First-principles data

* Mn$_{7}$PdN$_{2}$ (space group P4/mmm, No. 123): r²SCAN (remark: not the ground state; doubtful: the cells may be in different spin or electronic states, so their differences needn't come from the stated change) density of states within about 0.2 eV of the Fermi level 0.695 states/eV per atom, spin polarisation near the Fermi level 30.11 %, largest spin moment on one atom 3.171 μB
* Li$_{2}$MnCl$_{4}$ (space group I$\bar{4}$2m, No. 121): WC largest spin moment on one atom 4.255 μB
* ZrCu$_{4}$Cd (space group F$\bar{4}$3m, No. 216): LDA computed band gap 0.00 eV
* Mn5FePt2Ni8 (space group P-1), -3% biaxial strain in the (001) plane, other dimensions held: HSEsol net magnetic moment 1.77 μB/atom
* RbBiS$_{2}$ (space group R3m, No. 160): r²SCAN shear modulus (Hill average) 22.31 GPa, Young's modulus (Hill average) 56.65 GPa, elastic constant C11 71.50 GPa, elastic constant C12 27.20 GPa, elastic constant C13 23.99 GPa
* CaCrCoC2 (space group I-4m2): r2SCAN+rVV10 (remark: doubtful: it includes the strain energy of another functional's geometry) formation energy -0.07 eV/atom
* VFeCoRh (space group Pmmm, No. 47): WC density of states within about 0.2 eV of the Fermi level 0.837 states/eV per atom, mean Fermi velocity 3.381 10⁵ m/s, spin polarisation near the Fermi level -10.27 %, largest spin moment on one atom 1.555 μB
* CaRhFeAsP (space group Imm2, No. 44), sheared by +1.5% between the [010] and [001] axes: PET-OMat-S (machine-learned potential) energy relative to the unstrained cell 0.482 meV/atom, shear stress 0.615 GPa
* Mn4ZnGaC2 (space group P-6m2): MACE-MPA-0 (machine-learned potential) elastic constant C44 83.95 GPa, Poisson's ratio (Hill average) 0.216, longitudinal speed of sound in a polycrystal 5.709 km/s, transverse speed of sound in a polycrystal 3.435 km/s, elastic Debye temperature 508.8 K
* PtMoSe$_{3}$Te (space group Pm, No. 6): SOGGA11 computed band gap 0.00 eV
* Hg$_{4}$SSe$_{2}$Te (space group Pmm2, No. 25), at p = 2 GPa: r²SCAN volume 29.0 Å³/atom
* ZrMo$_{2}$SiC$_{4}$ (space group P3m1, No. 156), ε$_{biax}$ = +1% in the (11$\bar{2}$0) plane: PET-OMAD-S (machine-learned potential) volume 12.9 Å³/atom
* PtGe2 (space group Pnnm): rev-vdW-DF2 bulk modulus 106 GPa
* PdPt$_{2}$Al (space group P4/mmm, No. 123): SevenNet-0 (machine-learned potential) lowest optical phonon at the zone centre (negative if imaginary) 69.63 cm⁻¹
* PdSn$_{3}$ (space group Pmmn, No. 59), +1% biaxial strain in (001), no Poisson relaxation: r²SCAN mean distance to the nearest neighbour 2.790 Å, shortest distance from Pd to its first shell of neighbours 2.767 Å, longest distance from Pd to its first shell of neighbours 2.813 Å
* U$_{2}$Ni$_{2}$In (space group P4/mbm, No. 127), ε$_{biax}$ = +2.4% in the (001) plane: HSE density of states within about 0.2 eV of the Fermi level 0.492 states/eV per atom, spin polarisation near the Fermi level 32.34 %, largest spin moment on one atom 1.933 μB